formula	case	method	remark	result
isolated slab with 8 metal-atom layers built from bulk ferroelectric Pca21 ZrO₂ in the (011) orientation	Ps along c, 1 × (F⁻ adsorbed on the + face, F replacing O on the − face) per cell of area 38 Å²	r2SCAN+rVV10	the same calculation in HSE06 missed its lab check; the k-mesh can miss a band edge	ionisation potential from the bulk valence band maximum at the positively polarised face 8.49 eV; IE from the bulk valence band edge (P⁻ face) 6.53 eV
a free-standing (110) film of 3 cation layers cut from polar orthorhombic (Pmn21) HfO2	indexed on a 3.4 × 5.1 × 3.8 Å cell, bare	HSE06 on r2SCAN+rVV10 geometries	this method missed its lab check; the k-mesh can miss a band edge	ionization energy (IE) from the bulk VBM to the mean vacuum level of the two faces 7.85 eV
t-Hf₀.₅Zr₀.₅O₂ (001) slab in vacuum (P42/nmc, 2 cation layers)	indices based on a 3.6 × 3.6 × 5.2 Å unit cell, Hf and Zr ordered on alternate planes, no adsorbates, symmetry fixed	one-shot HSE06 on r2SCAN+rVV10 orbitals and geometries	not checked against measurements; keeps its phase only while its symmetry is held; the k-mesh can miss a band edge	IP (average of both sides) 8.32 eV; E_vac − E_CBM averaged over both faces 2.77 eV; calculated electronic band gap (counting any surface states) 5.55 eV